First-principles data

compound, symmetry, method, remark, ΔE_mix vs. Im3̄m Mo and Im3̄m Ta [meV/atom]
TaMo, Pm-3m, DFT (PBE), doubtful: it includes the strain energy of another functional's geometry, -189.5